KOCN [#38] / DFT (r2SCAN) / calculated band-gap energy 4.82 eV
Hg3Te2F2 [#199] / r2SCAN+rVV10 / mass density 8.40 g cm⁻³ / E_hull (compound itself excluded from the hull) 61 meV atom⁻¹ / atomisation energy per atom 2.11 eV atom⁻¹
CsBiSe2 [#14] / r2SCAN+rVV10 / mass density 5.69 g cm⁻³ / E_hull (compound itself excluded from the hull) 40 meV atom⁻¹ / atomisation energy per atom 3.07 eV atom⁻¹
SrCdAsH [#156] / DD-r2SCANH with spin-orbit coupling / difference between the lowest direct and fundamental band gaps (E_dir − Eg) in DD-r2SCANH 0.03 eV